Computed values

Formula, Case, Method, Result
CH3CH(CH3)OH on ethylbenzene-modified Ru(0001) (1.3 ethylbenzene molecules nm⁻²), "1.59 nm² cell, PhEt: ethylbenzene", rev-vdW-DF2, net Bader charge on the adsorbate -0.03 e; work function change on adsorption -0.29 eV; highest harmonic wavenumber of the adsorbate 3356 cm-1
CH2OH on Mo(110), -, rev-vdW-DF2, net Bader charge on the adsorbate -0.51 e; work function change on adsorption (one adsorbate per 1.12 nm²) -0.46 eV; highest harmonic wavenumber of the adsorbate 3542 cm-1
adsorbed Rh(cyclo-C(CHCH3)CHCHCHCH) on the (211) facet of rhodium, -, rev-vdW-DF2, net Bader charge on the adsorbate -0.11 e; work function change on adsorption (one adsorbate per 1.07 nm²) -0.92 eV; highest harmonic wavenumber of the adsorbate 3108 cm-1
NH3 adsorbed on α-quartz SiO2(10-10) with 7.6 vicinal silanols per nm², "coverage 0.76 per nm², intact", r2SCAN+rVV10, net Bader charge on the adsorbate 0.10 e; vacuum level shift on adsorption -0.63 eV